Ag1 Mg1 Na1 S4 Sn1 in No. 82 by DFT-PBEsol (remark: doubtful) => hole eff. mass (directional harmonic avg.) 0.692 mₑ
Rb₂HgTe (rubidium mercury telluride) in No. 225 by rMS-RPBEl (remark: doubtful) => hole eff. mass (directional harmonic avg.) 1.001 mₑ